C17H12ClN3O5 [P-1]
functional: HSE06
computed smallest valence-to-conduction band separation at the same k-point: 2.93 eV
computed Eg (with SOC): 2.93 eV

Cu₃Pd₂Sc₄ [C2/m]
functional: r2SCAN
interband part of Im ε(ω) at a photon energy of 3 eV: 9.9
interband part of Im ε(ω) at a photon energy of 5 eV: 9.4

RuAg₂SrCl₈ [P1̄]
functional: HSE06
computed electronic band gap: 1.17 eV

Pt₈Cr₂Mo [C2/m]
functional: r2SCAN
ΔHf: -0.31 eV/atom

ThNaRbBr₆ [P3̄1c]
functional: r²SCAN+rVV10
magnitude of e²qQ/h at the Na site: 0.024 MHz
Na NQR frequency ν_NQR (highest line): 0.012 MHz
electric field gradient Vzz at Th: -2.45 ×10²¹ V/m²
Th quadrupolar asymmetry parameter ηQ: 0.00
magnitude of e²qQ/h at the Th site: 184 MHz
Th NQR frequency ν_NQR (highest line): 55.2 MHz

InIrTiMg [F4̄3m]
functional: r2SCAN
electron DOS mass mde: 5.0 m₀
CB effective density of states at room temperature: 2.8e+20 cm^-3
splitting between the lowest and second-lowest conduction bands: 0.17 eV
effective mass of holes: 0.88 m₀
DOS effective mass m*_DOS (holes): 3.7 m₀
effective valence band density of states (300 K): 1.7e+20 cm^-3

ScZrPt2Zn2 [P-3m1]
functional: r2SCAN
V/N: 16.9 A^3/atom

Al₆Ga₅ [C2/m]
functional: r2SCAN
V/N: 17.3 A^3/atom